DFT results

cadmium diarsenide (CdAs2) (No. 98) / QSGW / computed band gap 1.00 eV; vs observed: band gap = 1.0 eV (approximate value, crystalline)
AgMg2InTe4 (No. 121) / strained cells' levels (r²SCAN, without spin-orbit coupling) / holes' deformation potential 1.1 eV
LaMoO4 (C2/c) / Boltzmann equation in the hybrid HSE06 (remark: without scattering by spins) / ratio of the best direction's lattice thermal conductivity to the worst's at 300 K by the Boltzmann equation in HSE06 1.35 / lattice thermal conductivity in its worst direction at 300 K by the Boltzmann equation in HSE06 1.96 W/(m K) / mean lattice thermal conductivity at 300 K by the Boltzmann equation in HSE06 2.29 W/(m K) / mean lattice thermal conductivity in HSE06 at 300 K in grains of 20 nm 1.57 W/(m K)
Na5Ca2(105) slab (No. 139) / DFT (r2SCAN) / surface energy 0.32 J/m2